With MACE-MPA-0 (machine-learned potential), we obtain for BaSnTe2 [R-3m] a second-order elastic constant C44 of 28.37 GPa.